Computed values

Zr₂Ru₃PdSi₂Ge [Amm2, orthorhombic]
functional: PET-OMat-S (machine-learned potential)
lowest zone-center optical phonon frequency (negative if imaginary): 86.41 cm^-1

Mn2Ta2CSi2 [I4/mmm]
functional: DFT-PBEsol
lowest zone-center optical phonon frequency (negative if imaginary): 106.2 cm^-1

Mg₂Cu₂Si₃ [C2/m, monoclinic]
functional: PET-OMat-S (machine-learned potential)
lowest zone-center optical phonon frequency (negative if imaginary): 92.76 cm^-1

CdHgZnS₃ [P3m1, trigonal]
functional: DFT (r2SCAN)
lowest zone-center optical phonon frequency (negative if imaginary): 25.77 cm^-1